Calculated properties

BaAu$_3$Si (I4mm, no. 107), Zn$_{Au}$ (9-fold site), 1 out of 15; r²SCAN; substitution energy: 0.4 eV
alpha-germanium monotelluride (R3m, no. 160), Pb$_{Ge}$, 1 out of 27; AM05 (remark: doubtful: it includes the strain energy of another functional's geometry); substitution energy: -0.3 eV
Mg$_3$Ga$_2$Al, film, in (010) orientation,, film thickness ca. 7 Å, Miller indices {001} in the underlying tetragonal lattice, Cd substitution at the outermost Mg positions; r²SCAN (remark: doubtful); work function: 4.2 eV
1T-hafnium disulphide (P-3m1, no. 164), Mg$_{Hf}$, 1 out of 9; r²SCAN+rVV10; lattice constant a: 3.637 Å; lattice constant c: 5.733 Å; mean distance from the doped site to its 6 nearest neighbours: 2.582 Å; change in volume per atom: -2.161 %
ordered Mg$_2$RhSn$_{0.5}$Ge$_{0.5}$(11-20) slab (P-6m2, no. 187), t$_{film}$ = 11.0 Å; r²SCAN; surface energy: 1.1 J/m2
Au$_4$InSb$_3$O$_8$ (R-3m, no. 166); GGA-PBEsol (remark: doubtful); hole mass (harmonic mean over directions): 1.331 m_e
Sr$_2$Ag, film, in (101) orientation,, ca. 10 Å thick; HSE; calculated band gap: 0.0 eV
Na$_2$TiTeO$_6$ (R-3, no. 148); GGA-PBEsol; energy of formation: -2.0 eV/atom